Calculated properties

r²SCAN+rVV10 on rev-vdW-DF2 geometries run on bare Cu(111), ordered monolayer of the phosphonic acid C8H19O3P (R-PO(OH)2 → RPO3* + H2, R = octyl) (remark: this kind of calculation missed its lab check; at one density or more, includes a rearrangement of the surface) finished: packing density with the lowest energy per molecule among 3.64, 4.55 and 5.21 = 4.55 molecules/nm²
r²SCAN+rVV10 on rev-vdW-DF2 geometries run on bare monoclinic HfO2(001), ordered monolayer of the phosphonic acid C12H11O3P (R-PO(OH)2 → RPO3H* + H*, R = biphenyl-4-yl, H* on a surface anion) (remark: this kind of calculation missed its lab check; at one density or more, includes a rearrangement of the surface; at one density or more, protons moved, so the layer isn't quite the equation's product) finished: surface density that minimises the energy per molecule, of the two values 2.53 and 3.79 = 2.53 molecules/nm²